{"compound": "gaseous RuH2F2", "system": "name: difluorodihydridoruthenium", "method": "ωB97X-D3(BJ)", "net Hirshfeld charge on the Ru atom [e]": 0.60, "charge on each hydrogen atom by Hirshfeld partitioning [e]": -0.02, "charge on each fluorine atom by Hirshfeld partitioning [e]": -0.28, "Hirshfeld ρs(Ru)": 1.64, "per-atom H Hirshfeld spin population": -0.01, "per-atom F Hirshfeld spin population": 0.20}
{"compound": "monoclinic HfO2", "space_group": "P21/c, monoclinic", "system": "missing Hf atom (v(Hf)), net spin 0 μB at charge 0 and 1 μB at charge -1", "method": "HSE06", "remark": "a lower electronic state was found; the carrier changes its orbital on the way; one vibration describes it poorly; the host also self-traps holes; such barriers missed their lab check, and real ones can be far lower", "Eb,p (classical, CC diagram, q = -1 before capture) [eV]": 0.06, "Marcus barrier for valence-band hole capture by the -1 charge state [eV]": 0.11}
{"compound": "initially bare amorphous Al2O3 surface at an adsorbed HF coverage of 5.4 nm⁻²", "system": "reaction HF(g) → HF(surface, split or whole), 1.11 nm² cell", "method": "RPBE//r2SCAN+rVV10", "remark": "not checked against measurements; a rebuilt layer, which a real surface needn't reach; one patch of a glass that a learned potential made; the slab may be too thin", "avg. reaction energy, zero to current coverage [eV]": -1.16, "interval-averaged reaction energy (coverage from 2.7/nm² to the current coverage) [eV]": -0.46}
{"compound": "halite-type Ga0.75Sc0.25N with lutetium replacing 2.08% of the host cations", "system": "stress-free, one quasi-random Ga35Sc12LuN48 cell", "method": "HSE06 on r2SCAN+rVV10 geometries", "remark": "the same calculation in r2SCAN+rVV10 missed its lab check", "energy referenced to the wurtzite polymorph [meV per formula unit]": 515.4}
{"compound": "hydroxylated (-111) surface of monoclinic ZrO2, with 4.5 bridging OH groups per nm²", "system": "reaction O-[C4H12NSi]* + MoO2Cl2 → O-MoOCl2(O[C4H12NSi])* at a full inhibitor layer of bis(dimethylamino)dimethylsilane (bound by SiMe2(NMe2)2 + H* → SiC4H12N* + C2H7N; 2.3 per nm²), less one molecule per cell,, 1.33 nm² cell", "method": "r2SCAN+rVV10", "remark": "not checked against measurements", "ETS relative to the separated reactants [eV]": 0.41, "surface reaction barrier starting from the adsorbed state [eV]": 3.23}
{"compound": "an isolated pair of neutral S and Fe atoms", "system": "lowest electronic state found, relative to the separate atoms", "method": "scalar-relativistic MP2", "remark": "not checked against measurements; far from CCSD(T), as second order isn't enough", "interaction potential at an internuclear distance of 1.2 Å [eV]": 19.31, "interaction potential at an internuclear distance of 1.3 Å [eV]": 10.86}
{"compound": "one Cl atom replacing one O atom in amorphous In-Ga-Zn oxide (In:Ga:Zn atomic ratio 2:1:1)", "system": "at an O site originally bonded to Ga at 1.84 Å, Zn at 1.86 Å, In at 2.14 Å", "method": "r2SCAN", "remark": "a learned potential made the glass; not checked against measurements; one site in one model; includes a lasting rearrangement of the glass", "trap depth Ec − Et (-/+) [eV]": -1.02}
{"compound": "bare Ru(0001) versus methylated amorphous SiO2 (a model of SiOCH), with 2.8 Si-CH3 and 1.4 OH per nm²", "system": "initial uptake of bis(ethylcyclopentadienyl)ruthenium after the inhibitor 3-hexyne (100 Pa; a full layer wherever it stays), precursor at 10 Pa", "method": "transition-state theory on optB88-vdW//r2SCAN+rVV10 (no better than guessing on published processes)", "remark": "r2SCAN+rVV10 missed its lab check on sticking probabilities; first steps on ideal surfaces, not a film's selectivity; one patch of a glass that a learned potential made; the limits are for a further step that takes 1 s or no time; the slab may have a lower form; this approach missed its lab check on selectivity; uptake on Ru(0001) is rough; uptake on SiOCH may be too high", "lower limit of the common logarithm of the Ru(0001)-to-SiOCH uptake-rate ratio at 150 °C": -2.9, "upper limit of log10(R_Ru(0001)/R_SiOCH) for uptake at 150 °C": 0.8}
{"compound": "Si44N62H26 model of a-SiN:H with 20% hydrogen content", "system": "reaction Si-H + CH3OH → Si-OCH3 + H2 of one molecule with one Si-H bond, at one 1.49 Å bond picked for a low product, with the attacked Si bonded to 1 H and 3 N, and the leaving H to 1 Si", "method": "PBE0-D3(BJ) on r2SCAN+rVV10 geometries", "remark": "the glass is a bond-switching model", "calculated band gap at Γ of the host cell before the molecule is added [eV]": 5.20, "calculated HOMO–LUMO gap of the reactant-complex cell at Γ [eV]": 5.19, "calculated HOMO–LUMO gap of the transition-state cell at Γ [eV]": 5.18, "calculated cell bandgap at the Γ point after the reaction [eV]": 5.25}
{"compound": "co-substituted layered hexagonal AlN (no buckling allowed) with Hf at a cation fraction of 4.17% and C at an anion fraction of 4.17%", "system": "stress-free, one quasi-random Al46Hf2C2N46 cell", "method": "r2SCAN+rVV10", "effective coordination number around Al": 4.6, "average bond length lav of Al [Å]": 1.952, "effective coordination number around Hf": 4.9, "average bond length lav of Hf [Å]": 2.087, "effective coordination number around N": 4.6, "average bond length lav of N [Å]": 1.955}
{"compound": "CH adsorbed on Si-terminated CoSi2(111)", "method": "r2SCAN+rVV10//rev-vdW-DF2", "remark": "the same calculation in rev-vdW-DF2 missed its lab check", "E_f (vs. CH4(g), H2(g)) [eV]": 1.90}
{"compound": "a-InGaZnO4 obtained at a quenching rate of 3 K ps⁻¹", "system": "O atom (neighbours Ga at 1.82 Å (which has 4 O), Zn at 1.98 Å (5 O), Zn at 2.03 Å (4 O), In at 2.24 Å (6 O); 2.3 Å from the defect) at an O vacancy (charge +2; the missing O was bonded to 2 Ga and 2 Zn; nearest metals Ga at 2.1 Å, Zn at 2.2 Å, Zn at 2.3 Å, Ga at 2.3 Å and In at 3.4 Å)", "method": "r2SCAN", "remark": "not checked against measurements; a learned potential made the glass; without the cell's charged background, about 0.2 eV higher per unit of positive charge; with the core hole its sign may differ", "ΔEB(O 1s, initial state) with respect to the pristine-film O average [eV]": 0.03, "initial-state ΔBE(O 1s) vs. the same atom without the defect [eV]": 0.95}
{"compound": "[MoO2(H2PO4)2(H2O)2] in water", "system": "octahedral, singlet, ligand bound by 2 phosphoryl O, protonated at phosphoryl O ×4; ligand, in any protonation state: phosphate", "method": "B3LYP-D4/C-PCM with 12 explicit outer waters", "mean Mo–O_phosphoryl distance [Å]": 1.958, "average molybdenum–oxo bond length [Å]": 1.694, "average Mo–Ow bond distance [Å]": 2.337, "number of hydrogen bonds donated to outer-sphere water molecules": 5, "count of accepted hydrogen bonds from outer-sphere water": 6}
{"compound": "the reaction CH3CH2C(O)CHCHCHCH* → CH3CH2C(O)CHCHCCH* + H* on Mo(110)", "method": "RPBE//rev-vdW-DF2", "remark": "not checked against measurements", "reaction energy with each species adsorbed separately [eV]": -0.67}
{"compound": "t-Hf0.5Zr0.5O2:Al (P42/nmc) with 6.25% Al on the cation sublattice and 1.56% charge-compensating V_O on the O sublattice", "system": "clamped to the polar phase's (111) plane at -1% biaxial strain, in its own lowest orientation, one quasi-random Hf15Zr15Al2O63 cell", "method": "LDA", "remark": "not checked against measurements; the tetragonal cell is distorted, and is tetragonal only on average", "tr(ε∞)/3": 5.23}
{"compound": "isolated system of one neutral fluorine atom and one neutral nickel atom", "system": "lowest electronic state found, relative to the separate atoms", "method": "scalar-relativistic PBE0", "remark": "not checked against measurements", "interaction potential at an internuclear distance of 0.125 Å [eV]": 12016.7, "interaction potential at an internuclear distance of 0.15 Å [eV]": 8656.5, "interaction potential at an internuclear distance of 0.2 Å [eV]": 4902.0, "interaction potential at an internuclear distance of 0.25 Å [eV]": 3054.4, "interaction potential at an internuclear distance of 0.3 Å [eV]": 2049.8, "interaction potential at an internuclear distance of 0.35 Å [eV]": 1417.0}
{"compound": "gas-phase dissociation GaH2(SMe)⁺ → GaH2 + SMe⁺", "method": "ωB97M-V//ωB97X-D3(BJ)", "remark": "not checked against measurements", "reaction energy for dissociation at 0 K [eV]": 3.87}
{"compound": "cubic C", "space_group": "Fd-3m, cubic", "system": "in tension along [100], other stresses relaxed", "method": "RPBE", "remark": "the same calculation in r2SCAN missed its lab check", "ideal tensile strength (first maximum of the true stress) [GPa]": 195.7}
{"compound": "A-type La2O3", "system": "missing O atom (v(O)), on the O site with 6 La neighbours at a mean 2.73 Å, net spin 0 μB at charge 0 and 1 μB at charge -1", "method": "r2SCAN", "remark": "one charge is never the lowest (negative U); one charge would lose its carrier to a band; the host itself traps this carrier about as well; this method missed its lab check", "trap level Et − Ev (-/0) [eV]": 4.28, "trap depth Ec − Et (-/0) [eV]": -0.05}
{"compound": "an O vacancy in amorphous In-Ga-Zn oxide (In:Ga:Zn = 5:1:3)", "system": "168-atom sample no. 3, Fermi level at the conduction band minimum, against ½O2", "method": "r2SCAN", "remark": "a learned potential made the glass; not checked against measurements", "formation energy of the energetically most favourable site, charge +2 [eV]": 1.27, "formation energy of the energetically most favourable site, charge 0 [eV]": 2.92}
{"compound": "clean Si0.25Ge0.75(001)-2×1", "system": "band of the Si-H stretch of SiH bonded to two Ge and Si (one mode per cell) at the reacting site after the step SiH2Cl2(g) → SiHCl2* + H* (at the two atoms of one dimer (bare Si and bare Si)), 2.5 nm² cell", "method": "PBEsol", "remark": "not checked against measurements; the product may have lower forms; rough, from few k-points", "in-plane IR intensity per cell (x + y) [km/mol]": 4.8}
{"compound": "otherwise hydrogen-terminated Ge(001) 2x1 surface", "system": "reaction Si2H6(g) → SiH3* + SiH3* (dissociative adsorption; SiH3 goes to the Ge atom and SiH3 to the Si atom) at the two atoms of one dimer (bare Ge and bare Si), 2.56 nm² cell", "method": "r2SCAN+rVV10", "ZPE(TS) − ZPE(adsorbed state) [eV]": -0.06, "zero-point vibrational energy (ZPVE) correction to the TS energy, relative to the separated reactants [eV]": -0.04, "ZPE contribution to the adsorption energy of the precursor state before reaction [eV]": 0.02, "ΔZPE of reaction (separated reactants → product) [eV]": 0.04}
{"compound": "polar Pca2₁ ZrO2 containing Tm on 18.8% of cation sites together with compensating O-site vacancies on 4.69% of O sites", "system": "stress-free, one quasi-random Zr26Tm6O61 cell, single domain, axis 1 the long one and 3 along the polarization as counted from fluorite", "method": "r2SCAN+rVV10", "remark": "not checked against measurements; the polar phase is strongly distorted", "elastic constant C44 [GPa]": 64, "elastic constant C55 [GPa]": 63, "elastic constant C66 [GPa]": 72}
{"compound": "interstitial N at the coincidence interface of RuAl(110) with N-terminated TiN(111)", "system": "most stable site, one solute atom per 1.64 nm², matched at 13:21 surface cells, rotated by 11.3°, TiN strained by 1.7% and -1.2%", "method": "r2SCAN", "remark": "an idealized interface, with no sites tried inside the TiN", "distance from the N solute to the nearest Al atom [Å]": 1.86, "distance from the N solute to the nearest Ru atom [Å]": 2.06, "Bader charge of the nitrogen solute [e]": -1.73, "magnetic moment of the N solute (Hirshfeld) [μB]": 0.00, "Voronoi cell volume of the N solute [Å^3]": 8.4}
{"compound": "the gas-phase reaction VOBr3 → VOBr2 + Br", "method": "PBE0-D3(BJ)", "DH_298 (bond dissociation enthalpy) [kJ mol⁻¹]": 250.8, "reaction entropy ΔSr (298 K, 1 bar) [J/(mol K)]": 150}
{"compound": "t-HfO2:Sc (P42/nmc) with 6.25% Sc on the cation sublattice and 1.56% charge-compensating V_O on the O sublattice", "system": "clamped to the polar phase's (111) plane at -3% biaxial strain, in its own lowest orientation, one quasi-random Hf30Sc2O63 cell", "method": "HSE06 on r2SCAN+rVV10 geometries", "remark": "not checked against measurements; the tetragonal cell is distorted, and is tetragonal only on average", "calculated band-gap energy (counting any defect levels) [eV]": 5.52}
{"compound": "oxidation of the Si-Si linkage in Si(SiH3)2(OH)-SiH3 (a molecular model of silicon) in aqueous media with H2O2 as the oxidant", "system": "no further explicit waters, etchant at 1 mol/L, one-step oxidation", "method": "PBE0-D3(BJ)/SMD//B3LYP-D4", "remark": "this method missed its lab check; the change with temperature is unreliable; a closed shell was kept, though an open one is lower", "base-10 logarithm of the per-bond Eyring rate in s⁻¹ at 80 °C and an etchant concentration of 1 mol L⁻¹": -7.1}
{"compound": "β-Ga2O3", "space_group": "C2/m, monoclinic", "system": "substitutional N impurity at the O site complexed with a missing O atom (N(O)–v(O)), charge +2, spin 1/2, on the O site with 4 Ga at a mean 2.01 Å and the O site with 3 Ga at a mean 1.87 Å, about C1 symmetry, nucleus: Ga with 4 O at 1.85 to 2.08 Å and 1 N at 1.93 Å, 1.93 Å from the atom with the most spin", "method": "HSE06", "remark": "the isotropic part lacks core polarization", "⁶⁹Ga isotropic hyperfine coupling [MHz]": -126, "⁶⁹Ga anisotropic hyperfine parameter b (A∥ = a + 2b) [MHz]": 3.70}
{"compound": "a-InGaO (In:Ga = 1:5)", "system": "Ga atom (neighbours O at 1.83, 1.84, 1.85 and 1.86 Å; nearest metal Ga at 3.01 Å; 6.86 Å from the defect) at an O vacancy holding one H (charge 0; as H on metal; the missing O was bonded to 1 In and 2 Ga; nearest metals Ga at 1.8 Å, In at 2.1 Å, Ga at 2.7 Å, Ga at 3.5 Å and Ga at 3.6 Å)", "method": "HSE06 on r2SCAN geometries", "remark": "not checked against measurements; a learned potential made the glass; it may ionize in a larger cell; this method's Ga and In couplings were 30 to 70% too small in two measured radicals; the isotropic part lacks core polarization; this form is never the stable one in HSE06", "isotropic ⁶⁹Ga hyperfine interaction A_iso [MHz]": 249, "principal hyperfine parameter Aii(⁶⁹Ga), smallest by absolute value [MHz]": 244, "intermediate-magnitude principal component of the gallium-69 hyperfine interaction [MHz]": 245, "principal ⁶⁹Ga HFCC (largest in magnitude) [MHz]": 257}
{"compound": "anatase TiO2 supercell of 16 formula units with 2 Ti replaced by B and 1 O vacancy", "system": "lowest arrangement found, stress-free", "method": "HSE06 on r2SCAN+rVV10 geometries", "remark": "the same calculation in r2SCAN+rVV10 missed its lab check; these methods wrongly put other TiO2 phases below rutile", "total energy referenced to the rutile polymorph [meV per formula unit]": -56.0}
{"compound": "O-vacancy defect in amorphous In2O3", "system": "Fermi level at the conduction band minimum, against ½O2", "method": "r2SCAN", "remark": "a learned potential made the glass; not checked against measurements", "formation energy spread (1σ) over sites at charge +2 [eV]": 0.61}
{"compound": "TiO2 in the amorphous state", "system": "reaction Ti-O + H2 → Ti-H + H-O of one molecule with one Ti-O bond, at one 1.92 Å bond picked as typical, with the attacked Ti bonded to 6 O, and the leaving O to 3 Ti at angles of 102° and 160° to the bond, with the molecule beside it, before it reacts", "method": "r2SCAN+rVV10", "remark": "a learned potential made the glass", "Ti–O distance (attacked atom to leaving atom) [Å]": 1.92, "distance of the molecule's attacking hydrogen atom from the attacked titanium atom [Å]": 5.77, "H(attacking)–H(transferred) distance [Å]": 0.75, "O(leaving)–H(transferred) distance [Å]": 4.72}